DFT results

When neodymium molybdenum telluride (NdMo6Te8) in R-3 is calculated with r²SCAN+rVV10, the largest intraband plasma frequency is 1.48 eV and the ratio of the highest to the intermediate plasma energy ħω_p is 1.28.